Calculated properties

Q: What does r²SCAN give for the (010) surface of Pt7Cu4 [P-1] (4.6 Å film)?
A: The computed band gap is 0.00 eV.

Q: What does HSE06 give for an ordered Ge0.75Si0.25(0 1 0) slab [Pmc2_1, orthorhombic] (13.7 Å thick hydrogen-passivated film)?
A: The computed smallest direct gap is 1.328 eV.